{"compound": "clean GaN(0001)-2×2 with Ga adatoms", "system": "reaction C3H8(g) → CH(CH3)2* + H* (dissociative adsorption; CH(CH3)2 goes to the Ga rest atom and H to the Ga adatom) at an adatom and the nearest rest atom (bare Ga and bare Ga), 1.05 nm² cell", "method": "rev-vdW-DF2//r²SCAN+rVV10", "remark": "r2SCAN+rVV10 missed its lab check on barriers", "Ea (relative to the adsorbed state) [eV]": 1.50, "energy of the transition state above the separated reactants [eV]": 1.21, "activation energy for the back reaction [eV]": 1.42, "overall kinetic barrier (largest cumulative energy climb between any state and a later one) [eV]": 1.50}
{"compound": "amorphous In-Ga-Zn oxide (In:Ga:Zn = 1:1:2)", "system": "O atom (bonded to 1 In, 1 Ga and 2 Zn; 3.83 Å from the defect) at interstitial H (charge -1; as H on metal; nearest metals Zn at 1.7 Å, Zn at 1.9 Å, In at 2.2 Å, Zn at 2.7 Å and Ga at 3.5 Å)", "method": "LAK on r²SCAN geometries", "remark": "such values missed their lab check; a learned potential made the glass; usually not the lowest form at this charge", "oxygen-17 quadrupolar coupling C_Q [MHz]": 2.85}
{"compound": "gaseous LuCl2", "system": "name: lutetium dichloride", "method": "CCSD(T)//ωB97X-D3(BJ)", "remark": "not checked against measurements", "ionization energy without geometry relaxation [eV]": 7.02, "AIE [eV]": 6.96, "EA_v [eV]": 1.68, "adiabatic electron affinity [eV]": 1.82, "vertical detachment energy of the anion [eV]": 1.87}
{"compound": "t-Hf₀.₇₅Zr₀.₂₅O₂:Ba (P42/nmc) with 3.12% Ba on the cation sublattice and 1.56% charge-compensating V_O on the O sublattice", "system": "stress-free, Hf₂₃Zr₈BaO₆₃ SQS supercell, one configuration", "method": "HSE", "remark": "the same calculation in r2SCAN+rVV10 missed its lab check; the tetragonal cell is distorted, and is tetragonal only on average", "orientationally averaged static dielectric constant, clamped cell": 36.1, "smallest principal component of the clamped static dielectric tensor": 29.1, "middle eigenvalue of the static dielectric tensor at fixed strain": 32.0, "maximum principal static dielectric constant, strain-clamped": 47.1}
{"compound": "a-InGaZnO₄", "system": "O atom (bonded to 2 In and 1 Ga; 3.48 Å from the defect) at an O vacancy holding one H (charge +1; as H on metal; the missing O was bonded to 3 In and 1 Zn; nearest metals Zn at 1.9 Å, In at 2.0 Å, In at 2.4 Å, In at 2.4 Å and Ga at 3.5 Å)", "method": "LAK on r²SCAN geometries", "remark": "such values missed their lab check; a learned potential made the glass", "oxygen-17 quadrupolar coupling C_Q [MHz]": 5.70}
{"compound": "one Au atom on free-standing monolayer 1T-PtSe2 with one Pt vacancy", "method": "r²SCAN+rVV10", "remark": "not checked against measurements; a trap on the path costs more to leave; leaving the opening costs more; this method shows no barrier at that structure", "ΔE‡ for downward passage through the sheet, relative to the landing site on the upper face [eV]": -0.02}
{"compound": "Cu₂Al₃", "space_group": "P-3m1", "method": "PBEsol + Boltzmann transport", "remark": "the same calculation in r2SCAN missed its lab check", "electron mean free path in the a direction at 295 K, as the ρλ product over the electron-phonon resistivity [nm]": 18.7, "phonon-limited electron mean free path at 295 K along the c axis, calculated as ρλ divided by the phonon-limited resistivity [nm]": 17.0, "a-axis electron mean free path at 295 K (current-weighted average) [nm]": 20.1, "current-weighted electron MFP along c at 295 K [nm]": 19.1}
{"compound": "aqueous Ga-P scission with OH⁻ as the etching species (Ga(OH)₂(H₂O)-PH₂ cluster for GaP)", "system": "with 6 extra water molecules treated explicitly, 1 mol L⁻¹ etchant, via hydrolysis", "method": "LC-ωPBE-D3(BJ)/SMD//B3LYP-D4", "remark": "this method missed its lab check; in ωB97M-V/SMD it lies below a neighboring minimum, so is no barrier from that side; includes the metal's uptake of water; the metal may hold too few waters", "ΔG‡(TS2, H transfer) measured from the separated reactants at 25 °C [kJ mol⁻¹]": 17.0}